hybrid DFT (HSE06) run on Ga7AlAs8 (F-43m), Fe on Ga's site, an ordered alloy, on the 24g site with 4 As neighbours at a mean 2.46 Å finished: distance between Fe and its nearest neighbor As in the 0 charge state = 2.44 Å, displacement of Fe from the lattice site in charge state 0 = 0.02 Å, distance between Fe and its nearest neighbor As in the -1 charge state = 2.45 Å, displacement of Fe from the lattice site in charge state -1 = 0.03 Å